DFT results

* InAl<sub>2</sub>GaAs<sub>2</sub>P<sub>2</sub> (Pmm2, orthorhombic): WC alloy formation enthalpy from the Pmm2 parent compounds InGa<sub>3</sub>As<sub>2</sub>P<sub>2</sub> and InAl<sub>3</sub>As<sub>2</sub>P<sub>2</sub> 0.225 meV atom⁻¹